HSE06 run on Ga3SiCN3 (No. 6) finished: calculated minimum direct band gap = 3.85 eV, calculated electronic band gap E_g with SOC included = 3.84 eV
HSE06 run on TiRa4O6 (No. 63) finished: calculated minimum direct band gap = 3.84 eV
r2SCAN+U run on MoTa2O6 (No. 10) finished: calculated minimum direct band gap = 0.23 eV
HSE06 run on Cd3HgTe4 (No. 215) finished: calculated minimum direct band gap = 1.12 eV; vs observed: Cd0.75Hg0.25Te (alloy, F-43m): optical gap = 1.15 eV (film, electrodeposited as x = 0.72, annealed at 300 C with Hg loss, optical absorption)
HSE06 run on GeO2 (No. 8) finished: calculated minimum direct band gap = 3.08 eV; vs observed: GeO2 (rutile, P42/mnm): band gap = 4.68 eV
HSE06 run on Sr16Ge3As2Te7 (No. 1) finished: calculated minimum direct band gap = 1.38 eV, calculated electronic band gap E_g with SOC included = 1.34 eV
HSE06 run on Re2HfN6 (No. 141) finished: calculated minimum direct band gap = 1.22 eV, calculated electronic band gap E_g with SOC included = 1.16 eV
HSE06 run on Mg2Ca3As2Te2 (No. 166) finished: calculated minimum direct band gap = 2.80 eV, calculated electronic band gap E_g with SOC included = 1.82 eV
HSE06 run on Pr3Ag3Sb4 (I-43d) (remark: 4f levels left out) finished: calculated minimum direct band gap = 0.92 eV, calculated electronic band gap E_g with SOC included = 0.63 eV
r2SCANh run on MgCu2SiSe3S (No. 8) finished: calculated minimum direct band gap = 2.18 eV, calculated electronic band gap E_g with SOC included = 2.15 eV, mass per unit volume = 4.43 g/cm³, ΔE vs. competing phases = 5 meV/atom
HSE06 run on PbS (No. 14) finished: calculated minimum direct band gap = 1.75 eV; vs observed: PbS (rocksalt, Fm-3m): smallest direct gap = 0.41 eV (300 K)
HSE06 run on ZnIn4As4Te (I-4) finished: calculated minimum direct band gap = 0.64 eV
HSE06 run on Sr2Bi2O7 (Imma) finished: calculated minimum direct band gap = 1.80 eV, calculated electronic band gap E_g with SOC included = 1.71 eV
HSE06 run on Ti3TaVO11 (P21/m) finished: calculated minimum direct band gap = 2.84 eV, calculated electronic band gap E_g with SOC included = 2.14 eV
HSE06 run on BiScO4 (I41md) finished: calculated minimum direct band gap = 1.40 eV, calculated electronic band gap E_g with SOC included = 1.44 eV
HSE06 run on ZnY2Se4 (No. 227) finished: calculated minimum direct band gap = 1.06 eV, calculated electronic band gap E_g with SOC included = 0.91 eV